Computed values

Task: estimate the rev-vdW-DF2 result for monoclinic Cl2 Cr1 O2 (#4) (at 1.5 GPa).
Answer: theoretical Eg (direct) 2.078 eV

Q: What does SCAN0 give for rhombohedral LaGaO3?
A: The theoretical Eg (direct) is 6.807 eV.
In experiments on LaGaO3 (orthorhombic perovskite, Pnma), the band gap is 4.4 eV.

Q: What does DFT-HSE06 give for triclinic As1 Ba1 P2 (#2)?
A: The theoretical Eg (direct) is 1.475 eV, the modulus of rigidity (Hill average) is 24.12 GPa, the E_Hill is 60.78 GPa, the ν (Hill average) is 0.260, the polycrystalline longitudinal sound velocity is 4.103 km s⁻¹ and the polycrystalline transverse sound velocity is 2.337 km s⁻¹.

Task: estimate the TM result for monoclinic C8H6O2 (#14).
Answer: theoretical Eg (direct) 2.816 eV

Q: What does DFT-HSE06 give for monoclinic O7 Si2 Y2 (#11) (biaxially strained by +2% in the (001) plane)?
A: The theoretical Eg (direct) is 7.027 eV.

Q: What does mBJ give for orthorhombic Ge2 N2 O1 (#36) (+0.75% [100] uniaxial strain)?
A: The theoretical Eg (direct) is 4.717 eV.

Task: estimate the WC result for monoclinic C12H30I4N2 (#12) (at 1.5 GPa).
Answer: theoretical Eg (direct) 1.863 eV

Q: What does DFT-HSE06 give for anticotunnite Li2O (+1.5% [001] uniaxial strain)?
A: The theoretical Eg (direct) is 7.395 eV, the E_strain is 0.470 meV/atom and the uniaxial normal stress (compression negative) is 1.989 GPa.

Task: estimate the DFT-r2SCAN result for wolframite InTaO4 (P2/c) (+1% biaxial strain in the (010) plane).
Answer: theoretical Eg (direct) 4.280 eV

Task: estimate the DFT-HSE06 result for Ag2ZnSnSTe3 (Cm) (+1% biaxial strain in the (001) plane).
Answer: theoretical Eg (direct) 0.448 eV

Task: estimate the GW (G0W0 from HSE06) result for tetragonal Hg1 Mg1 Te4 Zn2 (#82).
Answer: theoretical Eg (direct) 2.137 eV

Q: What does MN12-SX give for trigonal K2 O7 Pb1 Si2 Sr1 (#143) (fixed K2SrPbGe2O7 cell)?
A: The theoretical Eg (direct) is 4.448 eV and the median photon energy of the optical transitions is 10.38 eV.

Task: estimate the TPSS result for monoclinic S5 Ta2 (#15).
Answer: theoretical Eg (direct) 0.650 eV

Task: estimate the vdW-DF-C09 result for Cs8SeSTe2 (P2/m).
Answer: theoretical Eg (direct) 1.753 eV

Q: What does DFT-PBEsol give for CuAlSeS (P-4)?
A: The theoretical Eg (direct) is 1.376 eV.

Task: estimate the HSE06@PBE result for monoclinic Al6 As1 P5 (#8) (-1% [001] uniaxial strain).
Answer: theoretical Eg (direct) 2.425 eV